GGA-PBEsol gives the (110) facet of RuNiAl₃ (space group #107) (4.3 Å thick film) an average distance from each atom to its closest neighbor of 2.449 Å, a vertical distance between the film's topmost and bottommost nuclei of 2.344 Å and a shortest interatomic distance of 2.411 Å. GGA-PBEsol gives the (010) facet of WRuP₂ (space group #31) (11.6 Å thick film) an average distance from each atom to its closest neighbor of 2.404 Å, a vertical distance between the film's topmost and bottommost nuclei of 10.31 Å and a shortest interatomic distance of 2.380 Å. GGA-PBE gives the (11-20) surface of Ga3Al2As2Sb3 (space group R3m) (8.5 Å film) an average distance from each atom to its closest neighbor of 2.570 Å, a vertical distance between the film's topmost and bottommost nuclei of 7.327 Å and a shortest interatomic distance of 2.446 Å. GGA-PBE predicts that the (010) facet of Sn₃Te₂ (space group #11) (4.0 Å thick film) has an average distance from each atom to its closest neighbor of 2.981 Å, a vertical distance between the film's topmost and bottommost nuclei of 2.411 Å and a shortest interatomic distance of 2.966 Å. GGA-PBEsol gives the (100) facet of ordered GaAs₀.₈Sb₀.₂ (space group #44) (4.1 Å thick film) an average distance from each atom to its closest neighbor of 2.435 Å, a vertical distance between the film's topmost and bottommost nuclei of 3.129 Å and a shortest interatomic distance of 2.412 Å. rev-vdW-DF2 predicts that an isolated sheet of PbSnSe₃ (space group #156) (2 monolayers) has an average distance from each atom to its closest neighbor of 2.800 Å, a vertical distance between the top and bottom atoms of 17.12 Å and a mean layer spacing of 9.908 Å. GGA-PBE gives the (11-20) facet of ordered AlP₀.₇₅As₀.₂₅ (space group #160) (3.9 Å thick film) an average distance from each atom to its closest neighbor of 2.320 Å, a vertical distance between the film's topmost and bottommost nuclei of 2.629 Å and a shortest interatomic distance of 2.300 Å. GGA-PBEsol gives the (010) surface of Co2PAs (space group Pmn21) (5.2 Å film) an average distance from each atom to its closest neighbor of 2.246 Å, a vertical distance between the film's topmost and bottommost nuclei of 4.610 Å and a shortest interatomic distance of 2.193 Å. GGA-PBE gives the (11-20) facet of GaAlO₃ (space group #161) (4.9 Å thick film) an average distance from each atom to its closest neighbor of 1.846 Å, a vertical distance between the film's topmost and bottommost nuclei of 4.318 Å and a shortest interatomic distance of 1.770 Å. GGA-PBE predicts that the (10-10) facet of wurtzite zinc telluride (7.5 Å thick film) has an average distance from each atom to its closest neighbor of 2.596 Å, a vertical distance between the film's topmost and bottommost nuclei of 5.507 Å and a shortest interatomic distance of 2.551 Å. GGA-PBEsol gives the (001) facet of Pt2Mo-type VNi₂ (space group #71) (7.5 Å thick film) an average distance from each atom to its closest neighbor of 2.464 Å, a vertical distance between the film's topmost and bottommost nuclei of 6.165 Å and a shortest interatomic distance of 2.454 Å. r²SCAN predicts that the (010) facet of Mg₃ZnCd₂Te₆ (space group #8) (6.8 Å thick film) has an average distance from each atom to its closest neighbor of 2.717 Å, a vertical distance between the film's topmost and bottommost nuclei of 4.930 Å and a shortest interatomic distance of 2.651 Å. GGA-PBEsol predicts that a (100)-oriented slab of YMnAl (≈10-Å-thick layer with the outermost Al substituted by Pb, indices in the ordered crystal's lattice basis) has an average distance from each atom to its closest neighbor of 2.614 Å, a vertical distance between the top and bottom atoms of 9.153 Å and a substituent–host NN distance in the slab of 2.657 Å. GGA-PBEsol gives the (11-20) facet of ScInAlN₃ (space group #156) (9.4 Å thick film) an average distance from each atom to its closest neighbor of 2.055 Å, a vertical distance between the film's topmost and bottommost nuclei of 8.074 Å and a shortest interatomic distance of 1.888 Å. GGA-PBE predicts that a (11-20)-oriented slab of TiCu (thickness ≈ 8 Å, Nb substituted for the outermost Ti) has an average distance from each atom to its closest neighbor of 2.521 Å and a vertical distance between the top and bottom atoms of 6.766 Å. GGA-PBEsol predicts that the (11-20) surface of Zn5S4Se (space group R3m) (5.7 Å film) has an average distance from each atom to its closest neighbor of 2.278 Å, a vertical distance between the film's topmost and bottommost nuclei of 4.374 Å and a shortest interatomic distance of 2.236 Å. GGA-PBEsol predicts that the (010) facet of Hf₂Ta₃C₅ (space group #71) (9.0 Å thick film) has an average distance from each atom to its closest neighbor of 2.166 Å, a vertical distance between the film's topmost and bottommost nuclei of 6.871 Å and a shortest interatomic distance of 2.040 Å. GGA-PBEsol gives the (001) surface of η-Ta2N3 (space group Pnma) (8.1 Å film) an average distance from each atom to its closest neighbor of 1.976 Å, a vertical distance between the film's topmost and bottommost nuclei of 7.689 Å and a shortest interatomic distance of 1.848 Å. GGA-PBEsol predicts that the (100) surface of Ca4P2O (space group I4/mmm) (6.7 Å film) has an average distance from each atom to its closest neighbor of 2.501 Å, a vertical distance between the film's topmost and bottommost nuclei of 4.908 Å and a shortest interatomic distance of 2.229 Å. GGA-PBE gives the (100) facet of CoAuSi₂ (space group #31) (10.5 Å thick film) an average distance from each atom to its closest neighbor of 2.303 Å, a vertical distance between the film's topmost and bottommost nuclei of 9.342 Å and a shortest interatomic distance of 2.177 Å. GGA-PBEsol gives a (11-20)-oriented slab of TaSiC₂ (≈10-Å-thick layer with the outermost Ta substituted by Nb, indices in the ordered crystal's lattice basis) an average distance from each atom to its closest neighbor of 1.906 Å, a vertical distance between the top and bottom atoms of 8.131 Å and a substituent–host NN distance in the slab of 1.991 Å. r²SCAN predicts that the (001) facet of K2NiF4-type Sr₂VO₄ (18.9 Å thick film) has an average distance from each atom to its closest neighbor of 2.110 Å, a vertical distance between the film's topmost and bottommost nuclei of 16.68 Å and a shortest interatomic distance of 1.900 Å. r²SCAN gives the (11-20) facet of ordered Hg₀.₅Zn₀.₅Se (space group #160) (4.1 Å thick film) an average distance from each atom to its closest neighbor of 2.437 Å, a vertical distance between the film's topmost and bottommost nuclei of 2.734 Å and a shortest interatomic distance of 2.372 Å. PBE+D3(BJ) gives an isolated sheet of Hf₂ZrSe₆ (space group #12) (2 monolayers) an average distance from each atom to its closest neighbor of 2.672 Å, a vertical distance between the top and bottom atoms of 9.272 Å and a mean layer spacing of 6.088 Å.